Simulation summary

At the LDA level, FGeKO₃Sr (P-6m2, No. 187) (remark: doubtful) shows a hole effective mass mh* harmonically averaged over directions of 1.310 m₀.
At the PBEsol level, Ba₂BiLi₂Sb (P-6m2, No. 187) shows a hole effective mass mh* harmonically averaged over directions of 0.148 m₀.
At the MVS level, C₁₀H₂₄Cu₂N₄O₈ (P-1, No. 2) (at 2 GPa) (remark: not the ground state; doubtful) shows a hole effective mass mh* harmonically averaged over directions of 3.200 m₀.
According to rSCAN, ZrPtS4 (P2/m) (-1% uniaxial strain along [001]) has a hole effective mass mh* harmonically averaged over directions of 0.623 m₀.
At the LDA level, O₉ScTa₃ (Pnma, No. 62) shows a hole effective mass mh* harmonically averaged over directions of 1.600 m₀.
According to r²SCAN, O₆SeY₂ (I-42m, No. 121) (-3% equibiaxial strain in (110), other strain components zero) (remark: doubtful) has a hole effective mass mh* harmonically averaged over directions of 1.754 m₀.
According to PBEsol, K2NiF4-type Ca₂GeO₄ (I4/mmm, No. 139) ((001) biaxial strain, ε = -0.75%) has a hole effective mass mh* harmonically averaged over directions of 1.222 m₀, a strain-induced change in total energy of 1.113 meV atom⁻¹ and a ⟨σ∥⟩ (tension positive) of -1.984 GPa.
At the r²SCAN+rVV10 level, CS2 (Pbcn) shows a hole effective mass mh* harmonically averaged over directions of 1.428 m₀.